formula; space group; functional; relative spread of the superconducting gap over the Fermi surface (r2SCAN, with any SOC correction) [%]; defect-free London length λ_L calculated with r2SCAN, including the spin-orbit correction if any [nm]; ξ_clean (r²SCAN, incl. spin-orbit coupling correction, if any) [nm]; electron–phonon coupling constant times mean square phonon energy (r2SCAN, including any spin–orbit correction) [meV²]; ω_log (r2SCAN, with any SOC correction) [meV]
orthorhombic Ga3Ho2Si; Pmm2; r2SCAN; 35; 60; 428; 112; 7.7
Y2SCl2; R-3m; r2SCAN; 71; 81; 115; 169; 11.3